{"compound": "GeC", "space_group": "Imm2", "system": "sheet, 1 layer", "method": "vdW-DF-cx", "remark": "doubtful", "electron work function [eV]": 5.0}
{"compound": "Pt2Mo-type VNi₂", "space_group": "Immm", "system": "(100)-oriented surface, t_film = 3.7 Å", "method": "DFT (LDA)", "electron work function [eV]": 4.7}
{"compound": "Co₃Pd₂", "space_group": "C2/m", "system": "(001)-oriented surface, t_film = 8.2 Å", "method": "DFT-PBEsol", "electron work function [eV]": 4.5}
{"compound": "trigonal Te", "system": "(0001)-oriented surface, t_film = 4.0 Å", "method": "DFT (LDA)", "electron work function [eV]": 4.3, "experimental value": "Te (P3121): work function = 4.8 eV (photoelectric)"}